rev-vdW-DF2 predicts that iridium cyclo[C(CH2)CHCHCHCH] fragment on Ir(211) with a 3.7 O/nm² precoverage (1.09 nm² surface supercell) has a shortest Ir_ads–Ir_surf distance of 2.61 Å, a minimum bond length from adsorbed-species carbon to surface iridium of 2.17 Å, a longest Ir–C bond in the adsorbed species of 2.24 Å and a max. C-C bond length (adsorbate) of 1.47 Å.